Computed values

Na4Be(NH2)6 (space group Fdd2) / r2SCAN + spin-orbit coupling / energy separation of the spin-split valence bands: 0.00 meV / spin-splitting energy ΔE (CB): 0.00 meV
Ca(HF2)F (space group Cmce) / r2SCAN + spin-orbit coupling / energy separation of the spin-split valence bands: 0.00 meV / valence-band spin-splitting coefficient α: 0.00 eV Å / spin-splitting energy ΔE (CB): 0.00 meV / SOC-induced spin-splitting parameter α (conduction band): 0.00 eV Å
Ba6Mg11F34 (space group P-1, #2) / r2SCAN + spin-orbit coupling / energy separation of the spin-split valence bands: 0.00 meV / valence-band spin-splitting coefficient α: 0.00 eV Å / spin-splitting energy ΔE (CB): 0.00 meV / SOC-induced spin-splitting parameter α (conduction band): 0.00 eV Å
BiIn2Se4I (space group Pnma, #62) / r2SCAN + spin-orbit coupling / energy separation of the spin-split valence bands: 0.00 meV / valence-band spin-splitting coefficient α: 0.00 eV Å / spin-splitting energy ΔE (CB): 0.00 meV / SOC-induced spin-splitting parameter α (conduction band): 0.00 eV Å
C4H4B2N20 (space group P-1, #2) / r2SCAN + spin-orbit coupling / energy separation of the spin-split valence bands: 0.00 meV / valence-band spin-splitting coefficient α: 0.00 eV Å / spin-splitting energy ΔE (CB): 0.00 meV / SOC-induced spin-splitting parameter α (conduction band): 0.00 eV Å
C6H4CdNO5P (space group P21/c, #14) / r2SCAN + spin-orbit coupling / energy separation of the spin-split valence bands: 0.00 meV / valence-band spin-splitting coefficient α: 0.00 eV Å / spin-splitting energy ΔE (CB): 0.00 meV / SOC-induced spin-splitting parameter α (conduction band): 0.00 eV Å
BaCaCdSe3 (space group Cmcm, #63) / r2SCAN + spin-orbit coupling / energy separation of the spin-split valence bands: 0.00 meV / valence-band spin-splitting coefficient α: 0.00 eV Å / spin-splitting energy ΔE (CB): 0.00 meV / SOC-induced spin-splitting parameter α (conduction band): 0.00 eV Å
Cs2ZrI2Br4 (space group I4/mmm, #139) / r2SCAN + spin-orbit coupling / energy separation of the spin-split valence bands: 0.00 meV / valence-band spin-splitting coefficient α: 0.00 eV Å / spin-splitting energy ΔE (CB): 0.00 meV / SOC-induced spin-splitting parameter α (conduction band): 0.00 eV Å
H-type lanthanum pyrosilicate (space group P-1, #2) / r2SCAN + spin-orbit coupling / energy separation of the spin-split valence bands: 0.00 meV / valence-band spin-splitting coefficient α: 0.00 eV Å / spin-splitting energy ΔE (CB): 0.00 meV / SOC-induced spin-splitting parameter α (conduction band): 0.00 eV Å
LiZrPdGa (space group F-43m, #216) / r2SCAN + spin-orbit coupling / energy separation of the spin-split valence bands: 29 meV / spin-splitting energy ΔE (CB): 0.00 meV / SOC-induced spin-splitting parameter α (conduction band): 0.06 eV Å
CaZr4N6 (space group Cmcm, #63) / r2SCAN + spin-orbit coupling / energy separation of the spin-split valence bands: 0.00 meV / valence-band spin-splitting coefficient α: 0.00 eV Å / spin-splitting energy ΔE (CB): 0.00 meV / SOC-induced spin-splitting parameter α (conduction band): 0.00 eV Å
Cs2BeSe2 (space group Cmmm, #65) / r2SCAN + spin-orbit coupling / energy separation of the spin-split valence bands: 0.00 meV / valence-band spin-splitting coefficient α: 0.00 eV Å / spin-splitting energy ΔE (CB): 0.00 meV / SOC-induced spin-splitting parameter α (conduction band): 0.00 eV Å
Rb2MgBr3Cl (space group Immm, #71) / r2SCAN + spin-orbit coupling / energy separation of the spin-split valence bands: 0.00 meV / valence-band spin-splitting coefficient α: 0.00 eV Å / spin-splitting energy ΔE (CB): 0.00 meV / SOC-induced spin-splitting parameter α (conduction band): 0.00 eV Å
Li2TiGeO5 (space group P4/nmm) / r2SCAN + spin-orbit coupling / energy separation of the spin-split valence bands: 0.00 meV / valence-band spin-splitting coefficient α: 0.00 eV Å / spin-splitting energy ΔE (CB): 0.00 meV / SOC-induced spin-splitting parameter α (conduction band): 0.00 eV Å
C5H6N4 (space group P-1, #2) / r2SCAN + spin-orbit coupling / energy separation of the spin-split valence bands: 0.00 meV / valence-band spin-splitting coefficient α: 0.00 eV Å / spin-splitting energy ΔE (CB): 0.00 meV / SOC-induced spin-splitting parameter α (conduction band): 0.00 eV Å
KBi(C2O4)2·5H2O (space group Fdd2, #43) / r2SCAN + spin-orbit coupling / energy separation of the spin-split valence bands: 0.00 meV / spin-splitting energy ΔE (CB): 1 meV